compound, functional, net Bader charge on the adsorbate [e], work function change on adsorption (one adsorbate per 1.35 nm²) [eV], highest harmonic wavenumber of the adsorbate [cm-1]
CH3CH2C(C)O adsorbate on Ru(10-15), rev-vdW-DF2, -0.91, -0.26, 3026